Calculated properties

Compound  Space group  Theory  Result
NiBa₃N₂O  P4/mmm  HSE06  calculated largest spacing between adjacent energy levels near the Fermi level 1.465 eV; calculated energy separation between the highest filled and lowest empty states 1.465 eV; maximum site-projected spin moment 1.182 μB
Ba₃Sb₂P  P-62m  MS2  calculated largest spacing between adjacent energy levels near the Fermi level 0.481 eV; calculated energy separation between the highest filled and lowest empty states 0.481 eV